{"compound": "V_N near the a-Al₂O₃/a-Si₃N₄ interface", "system": "5.2 Å from interface 2 in a-Si₃N₄, coordinated by 3 Si", "method": "HSE06", "remark": "one site in one model; a metastable level; this method missed its lab check; includes rebonding", "vertical level above valence band of amorphous Si3N4 (charge 0 to -1) [eV]": 3.26, "relaxation energy after the vertical transition (charge 0 to -1) [eV]": 1.11, "vertical level above valence band of amorphous Si3N4 (charge -1 to 0) [eV]": 0.80, "relaxation energy after the vertical transition (charge -1 to 0) [eV]": 1.35, "mass-weighted displacement ΔQ between the charge states (0/-1) [amu^½ Å]": 9.4}
{"compound": "interstitial Si near the interface of SiO2 on Si3N4", "system": "2.3 Å into the amorphous Si3N4 from interface 1, bonded to 2 N at charge +2, bonded to 1 N + 3 Si at charge -2", "method": "HSE06", "remark": "one site in one model; includes a wider rearrangement of the stack; the defect moves or rebonds away from this site; not converged with the cell's size; this method missed its lab check; includes rebonding", "vertical level above valence band of amorphous Si3N4 (charge -1 to -2) [eV]": 4.54, "relaxation energy after the vertical transition (charge -1 to -2) [eV]": 1.50, "vertical level above valence band of amorphous Si3N4 (charge -2 to -1) [eV]": 0.65, "relaxation energy after the vertical transition (charge -2 to -1) [eV]": 2.39, "mass-weighted displacement ΔQ between the charge states (-1/-2) [amu^½ Å]": 12.9}